Compound, Case, Functional, Remark, Desorption energy (E_des) of the etch product [eV]
fluorinated (110)-oriented rutile SnO2 with a surface fluorine concentration of 9.3 atoms nm⁻², "reaction Sn(acnac)2* + 2 F* → Sn vacancy + SnF2(acnac)2(g) (acnac = 4-iminopent-2-en-2-olate) at a top Sn atom (originally bonded to 5 O and 1 F), 1.29 nm² supercell", r²SCAN+rVV10, not checked against measurements; a state may be metastable; crowded by its periodic images; sensitive to the slab's thickness, 4.03